DFT results

BN in F-43m, N primary knock-on atom (PKA), 184-atom simulation box at 0 K, 4 bonded B neighbours, impulse along [1 0.08 0.09] at 55° to the direction towards one of them, N atom 3.6 Å forward along the recoil axis and 0.5 Å off it by r2SCAN molecular dynamics (remark: not checked against measurements) → threshold displacement energy for any permanent damage 28.4 eV, TDE for Frenkel pair production (PKA or any other atom) 28.4 eV